Computed values

bare Ru(0001) surface, reaction Ru(EtCp)2 → C14H17Ru* + H* (by C-H scission; Ru(EtCp)2 = bis(ethylcyclopentadienyl)ruthenium) at a full inhibitor layer of butanoic acid (bound by nPrCOOH → C4H7O2* + ½ H2; 6.3 per nm²), less one molecule per cell,, surface cell area 1.57 nm² | r²SCAN+rVV10 (remark: not checked against measurements; the inhibitors move aside, over an unknown barrier) | reaction energy to the adsorbed products, relative to the separated reactants 0.92 eV
amorphous Si3N4 with 4.3 NH2 and 4.3 NH per nm², reaction N-H* + Ru(tmm)(CO)3 → N-Ru(CO)3(tmm·H)* (Ru(tmm)(CO)3 = tricarbonyl(trimethylenemethane)ruthenium) at a full inhibitor layer of trichloro(propyl)silane (bound by Si(nPr)Cl3 + H* → SiC3H7Cl2* + HCl; 2.6 per nm²), 1.16 nm² cell | optB88-vdW//r²SCAN+rVV10 (remark: not checked against measurements; its edge-sharing tetrahedra may be unusually reactive; one patch of a glass that a learned potential made; the slab has a lower form) | reaction energy to the adsorbed products, relative to the separated reactants 1.93 eV
hydroxylated monoclinic ZrO2(-111), with 4.5 bridging OH per nm², reaction O-H* + HfCp(NMe2)3 → O-Hf(NMe2)3* + CpH (HfCp(NMe2)3 = (cyclopentadienyl)tris(dimethylamido)hafnium), 1.33 nm² cell | rev-vdW-DF2//r²SCAN+rVV10 (remark: not checked against measurements; other bonds change too) | reaction energy to the adsorbed products, relative to the separated reactants -2.50 eV | overall reaction energy, separated reactants to separated products -2.00 eV | energy of desorption of the volatile product 0.50 eV
SiHF₂(ads) → SiHF(ads) + F(ads) on Si-terminated tetragonal WSi₂(112) | RPBE//rev-vdW-DF2 (remark: not checked against measurements; the surface itself rearranges) | ΔrE for separately adsorbed species -0.08 eV
Cu₂O(100) surface bearing 5.6 bridging OH groups per nm², representing the native oxide of copper, reaction Hf(OtBu)4 → Hf(OtBu)3* + OtBu* (with further changes of bonds; Hf(OtBu)4 = tetrakis(tert-butoxo)hafnium), surface cell area 1.43 nm² | optB88-vdW//r²SCAN+rVV10 (remark: not checked against measurements; other bonds change too) | annealed-surface reaction energy, separated reactants to adsorbed products -1.47 eV
methyl-functionalized amorphous SiO₂ (model of SiOCH) with 2.8 Si-CH₃/nm² and 1.4 OH/nm², reaction ethanedithiol → C2H5S2* + H* (by S-H scission, opening one of the surface's Si-O bonds; ethanedithiol = 1,2-ethanedithiol), surface cell area 1.45 nm² | rev-vdW-DF2//r²SCAN+rVV10 (remark: not checked against measurements; one patch of a glass that a learned potential made; the slab may have a lower form) | reaction energy to the adsorbed products, relative to the separated reactants -0.21 eV
a-TiO₂ with a surface OH coverage of 4.1 per nm², reaction [C2H3O2]* + Hf(NMe2)4 → NMe2* + [C2H3O2]Hf(NMe2)3* (Hf(NMe2)4 = tetrakis(dimethylamido)hafnium) at a full inhibitor layer of acetic acid (bound by AcOH + OH* → C2H3O2* + H2O; 4.1 per nm²), surface cell area 1.46 nm² | optB88-vdW//r²SCAN+rVV10 (remark: not checked against measurements; in the adsorbed product the ligand only bridges to the surface; one patch of a glass that a learned potential made) | reaction energy to the adsorbed products, relative to the separated reactants -0.89 eV
CH₃CH₂CH₂(ad) → CH₃CH₂CH(ad) + H(ad) on β-Mo₂N(001) (Mo/N-terminated) | RPBE//rev-vdW-DF2 (remark: not checked against measurements) | ΔrE for separately adsorbed species 0.18 eV
the reaction N(CH3)2* → CH3NCH2* + H* on Co/Si-terminated CoSi(100) | RPBE//rev-vdW-DF2 (remark: not checked against measurements) | ΔrE for separately adsorbed species 0.37 eV
surface reaction CH₂OH_ads → CH₂_ads + OH_ads over Mo(111) | r²SCAN+rVV10//rev-vdW-DF2 (remark: not checked against measurements) | ΔrE for separately adsorbed species -1.36 eV
otherwise clean Si(001)-2×1, with its top two layers of Ge, reaction H* + H* → H2(g) (recombinative desorption) at the two atoms of one dimer (Ge-H and Ge-H), 2.36 nm² supercell | rev-vdW-DF2//r²SCAN+rVV10 (remark: not checked against measurements; other bonds change too; the surface rearranged as it relaxed) | reaction energy to the separated products 0.81 eV | surface reaction energy excluding product desorption 0.74 eV | energy required to desorb the gaseous product 0.07 eV
bare Cu(111) surface, reaction [C6H6N]* + SiH2I2 → I* + [C6H6N]SiH2I at a full inhibitor layer of aniline (bound by aniline → C6H6N* + ½ H2; 5.4 per nm²), less one molecule per cell,, surface cell area 1.48 nm² | optB88-vdW//r²SCAN+rVV10 (remark: not checked against measurements) | reaction energy to the adsorbed products, relative to the separated reactants -2.22 eV | overall reaction energy, separated reactants to separated products -1.43 eV